Computed values

At the DFT-r2SCAN level, Zn<sub>2</sub>GeF<sub>6</sub> in P-31m, no. 162 (remark: has imaginary modes) shows a frequency of the most unstable phonon mode of -115 1/cm, a frequency of the highest phonon mode of 458 1/cm and a highest long-wavelength LO phonon frequency ω<sub>LO</sub> of 458 1/cm.
At the DFT-r2SCAN level, wurtzite-stannite copper zinc silicon selenide shows a stiffness coefficient c<sub>44</sub> of 26.9 GPa, a stiffness coefficient c<sub>55</sub> of 26.4 GPa and a stiffness coefficient c<sub>66</sub> of 29.3 GPa.